DFT results

Mn2SeTe (space group P-4m2) was studied in r2SCAN meta-GGA (remark: not the ground state), where its largest on-site spin moment equals 4.455 Bohr magnetons.
cubic RbNiF3 (space group No. 221) was studied in LDA+U, where its largest on-site spin moment equals 1.759 Bohr magnetons.
Within DFT (PBE), V4Ni4B2Si5 (space group No. 139) is found to have a largest on-site spin moment of 0.000 Bohr magnetons.
Mn2SeO6 (space group No. 136) was studied in r2SCAN meta-GGA, where its largest on-site spin moment equals 3.760 Bohr magnetons.